DFT results

HSE06 run on Ba3SiSeS3O (R3m) (remark: doubtful: it includes the strain energy of another functional's geometry) finished: alloy formation enthalpy from the R3m parent compounds Ba₃SiS₄O and Ba₃SiSe₄O = -7.295 meV/atom